DFT results

TaZr2NbSi4 (Pmmm) | revTPSS | electronic density of states near the Fermi level (within about 0.2 eV) 0.479 states/eV per atom